First-principles data

Q: What does r2SCAN+rVV10, from the optical spectrum give for CaCuIn2 intermetallic (No. 63)?
A: The plasma energy of the free electrons is 4.57 eV.

Task: estimate the HSE06 hybrid DFT result for KBa2H2I3 (No. 107).
Answer: calculated least direct gap 4.10 eV

Q: What does a calculation of effective masses (r2SCAN on HSE06's structure, without spin-orbit coupling) give for cesium lutetium sulfide (CsLuS2) (No. 194)?
A: The hole mass in the lightest direction is 0.91 mₑ, the hole mass in the heaviest direction is 3.83 mₑ, the holes' distance to the next band at their edge is 0.00 eV, the electrons' least distance to the next band, among the states near their edge is 0.36 eV, the holes' least distance to the next band, among the states near their edge is 0.00 eV and the mean mass of the heavier carrier in r2SCAN is 1.23 mₑ.

Q: What does an optimally tuned hybrid (PBE-based, with a spin-orbit correction) give for AgAlGeSe4 (No. 82)?
A: The calculated excess of the least direct gap over the band gap, by the optimally tuned hybrid is 0.00 eV.

Q: What does HSE06 hybrid DFT give for cesium thallium thorium chloride (CsTlThCl6) (No. 216)?
A: The calculated band gap is 5.46 eV.

Task: estimate the r2SCAN's bands fitted to HSE06's (with spin-orbit coupling) result for MoSeS (No. 187) (temperature: 300, bands: hse06, carriers: holes, doping: 19).
Answer: band gap of the bands used, in HSE06 with spin-orbit coupling 1.06 eV

Q: What does r2SCAN meta-GGA give for double perovskite Sr2InTaO6?
A: The energy of formation is -2.98 eV/atom.

Task: estimate the r2SCAN meta-GGA result for ScCu2Ga3 intermetallic (No. 191).
Answer: energy of formation -0.31 eV/atom

Task: estimate the r2SCAN+rVV10 result for BaCdGa intermetallic (No. 187).
Answer: energy of formation -0.40 eV/atom

Q: What does a learned potential, quasi-harmonic to first order, on a structure that the potential relaxed and DFT didn't give for niobium vanadium phosphide (NbV2P) (No. 131)?
A: The mean linear thermal expansion at 300 K by a learned potential is 8.2 10⁻⁶/K, the mean linear thermal expansion from 300 to 1000 K by a learned potential is 8.9 10⁻⁶/K, the mean Grüneisen parameter at 300 K by a learned potential is 1.75, the thermal pressure coefficient at 300 K by a learned potential is 4.77 MPa/K, the thermal expansion along a at 300 K by a learned potential is 6.1 10⁻⁶/K and the thermal expansion along b at 300 K by a learned potential is 6.1 10⁻⁶/K.

Task: estimate the r2SCAN meta-GGA result for ScZrAl intermetallic (No. 194).
Answer: volume 21.0 Å³/atom

Task: estimate the rev-vdW-DF2 result for rubidium platinum bromide (Rb2PtBr4) (No. 123).
Answer: density 4.49 g/cm³ and energy above competing phases 52 meV/atom

Task: estimate the derived from G0W0 from r2SCAN result for Sb2TeSe2 (R3m).
Answer: calculated mismatch between the G0W0 gap and 0.8 eV 0.48 eV

Task: estimate the HSE06 hybrid DFT result for barium calcium titanium oxide (Ba3CaTi4O12) (No. 38).
Answer: calculated band gap 3.46 eV

Task: estimate the Boltzmann equation in r2SCAN result for cadmium beryllium fluoride (CdBeF4) (No. 88) (temperature: 300).
Answer: mean lattice thermal conductivity in r2SCAN at 300 K 3.58 W/(m K), lattice thermal conductivity in its worst direction at 300 K by the Boltzmann equation in r2SCAN 2.68 W/(m K), ratio of the best direction's lattice thermal conductivity to the worst's at 300 K by the Boltzmann equation in r2SCAN 1.51 and share of the lattice thermal conductivity that is tunnelling between modes at 300 K by the Boltzmann equation in r2SCAN 10 %

Q: What does r2SCAN meta-GGA give for sodium lanthanum palladium oxide (NaLaPdO3) (No. 12)?
A: The net moment is 0.00 μB/atom.

Task: estimate the r2SCAN meta-GGA result for cesium tin iodide (CsSnI3) (No. 65).
Answer: energy of formation -1.05 eV/atom

Q: What does GGA-PBE give for scandium nickel silicide (ScNi2Si2) (No. 139)?
A: The density is 5.18 g/cm³, the energy above competing phases is -36 meV/atom, the cohesive energy is 5.34 eV/atom and the states at Fermi level is 0.71 per eV per atom.

Task: estimate the PBEsol with the coupling to phonons result for Ba2RhGe (Amm2).
Answer: Sommerfeld coefficient γ 12.99 mJ/(mol K²)

Task: estimate the r2SCAN meta-GGA result for barium nickel germanide (BaNi2Ge2) (No. 62).
Answer: energy of formation -0.53 eV/atom

Q: What does DFT-LDA give for strontium nickel germanide (SrNi3Ge2) (No. 194)?
A: The energy of formation is -0.52 eV/atom.

Q: What does r2SCAN meta-GGA give for zirconium vanadium oxide (ZrV2O7) (No. 205)?
A: The electronic permittivity is 3.86, the lowest optical vibration is 49 cm⁻¹, the highest vibration at Γ, with the longitudinal shift is 1046 cm⁻¹, the largest principal refractive index is 1.96 and the largest principal Born charge of Zr is 7.82 e.

Q: What does GGA-PBE give for sodium thallium platinum sulfide (NaTlPtS2) (No. 36)?
A: The static permittivity is 23.6.

Q: What does r2SCAN meta-GGA give for HfAu (P4/nmm)?
A: The phonon-limited resistivity at 300 K along the best direction is 13.41 μΩ cm, the ratio of the highest to the lowest resistivity by direction is 1.91, the phonon-limited resistivity at 77 K by Ziman's formula in r2SCAN is 3.09 μΩ cm, the rise of the phonon-limited resistivity with temperature at 300 K in r2SCAN is 0.348 % per K, the Drude lifetime of the electrons at 300 K in r2SCAN is 15.2 fs and the plasma energy in r2SCAN is 4.49 eV.